First-principles data

| Crystal | Space group | Theory | Result |
|---|---|---|---|
| YAu2Ga2 | I4/mmm, No. 139 | DFT (r2SCAN) | ε_1 at 633 nm 1.7; imaginary part of the dielectric function at 633 nm 15 |
| Ru2OBr8 | C2/m, No. 12 | r²SCAN+rVV10 | heat of formation -0.38 eV atom⁻¹ |
| Sr4Mg3Rh2 | C2/m, No. 12 | DFT (r2SCAN) | minimum magnesium–rhodium bond distance d_min 2.68 angstrom; minimum strontium–rhodium bond distance d_min 3.06 angstrom |
| Ho3NSe3 | C2/c, No. 15 | DFT (r2SCAN) | density of states effective mass for electrons 0.55 m_0; conduction-band effective DOS at 300 K 1e+19 cm^-3; spacing of the two lowest CBs 0.22 eV; hole effective mass 0.63 m_0; effective hole mass for density of states calculations 0.68 m_0; N_v at 300 K 1.4e+19 cm^-3 |
| MgBi | P212121 | hybrid DFT (HSE06) | calculated E_g 0.32 eV |
| SrZnOS | Pbca, No. 61 | DFT (r2SCAN) | principal component of the electric field gradient at the sulfur site 5.40 ×10²¹ V/m²; η_Q(S) 0.91; magnitude of e²qQ/h at the S site 9.06 MHz; highest S NQR frequency 5.11 MHz |
| Rb2KUCl8 | P2/m, No. 10 | r²SCAN+U | minimum uranium–chlorine bond distance d_min 2.53 angstrom; minimum potassium–chlorine bond distance d_min 2.94 angstrom; minimum rubidium–chlorine bond distance d_min 3.08 angstrom |
| BaGdAgFeO5 | P4mm, No. 99 | r²SCAN+U | minimum iron–oxygen bond distance d_min 1.83 angstrom; minimum silver–oxygen bond distance d_min 2.02 angstrom; minimum gadolinium–oxygen bond distance d_min 2.43 angstrom; minimum barium–oxygen bond distance d_min 2.87 angstrom |
| TaHSeS | R3m, No. 160 | r²SCAN+rVV10 | energy above the hull (EAH) 1 meV per atom; E_coh 5.05 eV atom⁻¹; density 7.57 g/cm3; E_form (SOC) -0.929 eV atom⁻¹ |
| Mn2OF3 | Pnma, No. 62 | r²SCAN+U | maximum local spin magnetic moment μ_spin within a sphere 4.17 μB; mean spin splitting ⟨ΔE_s⟩ of the filled bands (topmost 1 eV) 0.002 eV; average spin splitting within 1 eV above the conduction band minimum 0.002 eV; energy difference E_non-AM − E_AM between the most stable non-altermagnetic and altermagnetic orders 2.5 meV per magnetic atom |
| GaTe | C2/m | r²SCAN+rVV10 | bulk modulus B 19 GPa |
| HfMoO4 | C2/m, No. 12 | r²SCAN+U | mean Bader effective charge Q_B of Hf 2.75 e; mean Bader effective charge Q_B of Mo 2.41 e; mean Bader effective charge Q_B of O -1.29 e |
| C8H7BrO | Cc, No. 9 | hybrid DFT (HSE06) | calculated E_g 4.29 eV |
| Mg2Ni9P3 | C2/c, No. 15 | DFT (r2SCAN) | calculated E_g 0.00 eV |
| BaDyFe2O5 | Pmma, No. 51 | DFT (r2SCAN) | T_MF (4f moments excluded) 596 K; Weiss constant θ without 4f-electron moments -512 K |
| B2 PdAl | - | DFT (r2SCAN) | Pd 4d partial density of states at the Fermi level per eV per Pd atom 0.20; Al 3p partial density of states at the Fermi level per eV per Al atom 0.29 |
| ordered Ba1.5Sr0.5NF | Cm, No. 8 | DFT (r2SCAN) | elastic tensor component C11 74.1 GPa; elastic tensor component C12 34.3 GPa; elastic tensor component C13 34.5 GPa; elastic tensor component C22 97.8 GPa; elastic tensor component C23 36.3 GPa; elastic tensor component C33 92.5 GPa |
| TaNbMo6 | P4/mmm | DFT (r2SCAN) | distance between nearest molybdenum atoms 2.75 angstrom; minimum niobium–molybdenum bond distance d_min 2.75 angstrom; minimum tantalum–molybdenum bond distance d_min 2.76 angstrom |
| Sc4Ru3Pt | R-3m, No. 166 | DFT (r2SCAN) | mean atomic volume 16.5 Å³/atom |
| Ir2Ga5 | C2/c | DFT (r2SCAN) | mean interband ε″ (800–2500 nm) 18 |
| Y4Co3In16 | P4/mmm, No. 123 | DFT (r2SCAN) | mean atomic volume 22.3 Å³/atom |
| YFeNi2 | P6_3/mmc, No. 194 | DFT (r2SCAN) | minimum iron–nickel bond distance d_min 2.38 angstrom; minimum yttrium–nickel bond distance d_min 2.81 angstrom |
| Ca2CuZn7 | P-4m2, No. 115 | DFT (r2SCAN) | ρλ along the worst axis 14.3 ×10⁻¹⁶ Ω m² |
| Rb2Fe(SO4)2·6H2O Tutton salt | - | hybrid DFT (HSE06) | calculated minimum direct band gap 4.30 eV |